Computed values

With r2SCAN+rVV10, we obtain for trigonal MoW2NbTe8 [P3m1] a lattice constant a of 3.576 angstrom and a length of lattice vector c of 28.27 angstrom.

With PET-OMat-S (machine-learned potential), we obtain for the (100) surface of Zr2FeSi2 [P4/mbm] (6.1 Å film) a surface energy γ of 2.07 J m⁻².